AgLi2NaI4 (I-4) | DFT-PBEsol | relative energy E_rel (reference: I-42m ordering) -0.283 meV/atom
Cd3HgTe4 (Amm2) | Stillinger-Weber (force field) | relative energy E_rel (reference: I-42m ordering) 0.009 meV/atom
SnCdCu2Te4 (I-4) | DFT (LDA) (remark: doubtful: it includes the strain energy of another functional's geometry) | relative energy E_rel (reference: I-42m ordering) 2.009 meV/atom
SnMg2SiN4 (I-4) | RPA@r²SCAN | relative energy E_rel (reference: I-42m ordering) -26.45 meV/atom
AlGaCu2Se4 (Ama2) | DFT-PBEsol | relative energy E_rel (reference: I-42m ordering) 30.11 meV/atom
BeZnPb2As4 (P1) | DFT-HSE06 (remark: doubtful: it includes the strain energy of another functional's geometry) | relative energy E_rel (reference: I-42m ordering) 18.43 meV/atom
SrCu2SiS4 (I-4) | DFT-r2SCAN | relative energy E_rel (reference: I-42m ordering) 135.5 meV/atom
Na2InGaTe4 (Amm2) | PBE0 (remark: doubtful: it includes the strain energy of another functional's geometry) | relative energy E_rel (reference: I-42m ordering) 6.382 meV/atom
Cu2MoSe4 (C2) | rev-vdW-DF2 (remark: doubtful: it relaxed to a cell whose proportions differ from the given one's by over 8%) | relative energy E_rel (reference: I-42m ordering) 87.47 meV/atom
MgHg3Se4 (Pmm2) | DFT-HSE06 (remark: doubtful: it includes the strain energy of another functional's geometry) | relative energy E_rel (reference: I-42m ordering) -1.006 meV/atom
Cu2CdSiTe4 (Ama2) | DFT (LDA) (remark: doubtful: it includes the strain energy of another functional's geometry) | relative energy E_rel (reference: I-42m ordering) 30.89 meV/atom
AgLi3I4 (Pmm2) | DFT (LDA) (remark: doubtful: it includes the strain energy of another functional's geometry) | relative energy E_rel (reference: I-42m ordering) 0.143 meV/atom
ZnHg2CdS4 (Ama2) | DFT-PBEsol | relative energy E_rel (reference: I-42m ordering) 14.71 meV/atom
Ni3GeSe4 (Amm2) | DFT-HSE06 (remark: doubtful: it includes the strain energy of another functional's geometry) | relative energy E_rel (reference: I-42m ordering) 26.20 meV/atom
SnIn2MgAs4 (C2) | CAM-B3LYP (remark: doubtful: it includes the strain energy of another functional's geometry) | relative energy E_rel (reference: I-42m ordering) 5.961 meV/atom
Ga2MgSiAs4 (Ama2) | DFT-r2SCAN | relative energy E_rel (reference: I-42m ordering) 42.23 meV/atom
ScCuBe2Te4 (C2) | DFT-HSE06 | relative energy E_rel (reference: I-42m ordering) -13.99 meV/atom
GaZn2AgO4 (C2) | vdW-DF-cx (remark: doubtful: it includes the strain energy of another functional's geometry) | relative energy E_rel (reference: I-42m ordering) 16.80 meV/atom
Al4AsSb3 (Amm2) | PBE0 (remark: doubtful: it includes the strain energy of another functional's geometry) | relative energy E_rel (reference: I-42m ordering) 13.53 meV/atom